DFT results

* ordered ZnS₀.₅Se₀.₅ (I4̄2d), (110) plane strained biaxially by +1%: LDA calculated bandgap energy 1.29 eV
* Ta₂Cr (P4/nmm): HSE06 calculated bandgap energy 0.00 eV